Computed values

LAK on r²SCAN geometries run on a-In–Ga–Zn–O with cation ratio In:Ga:Zn = 3:1:1, O atom (bonded to 1 In, 1 Ga and 1 Zn at 1.82 to 2.09 Å) (the lower in coupling of 2 such), quenched sample no. 8, free of defects (remark: such values missed their lab check; a learned potential made the glass) finished: quadrupole coupling C_Q of ¹⁷O = -3.52 MHz
r²SCAN with semicore states run on amorphous In-Ga oxide (In:Ga = 1:5), O atom (bonded to 3 Ga at 1.87 to 1.93 Å), defect-free, quenched sample 8 (remark: such values missed their lab check; a learned potential made the glass) finished: quadrupole coupling C_Q of ¹⁷O = 7.30 MHz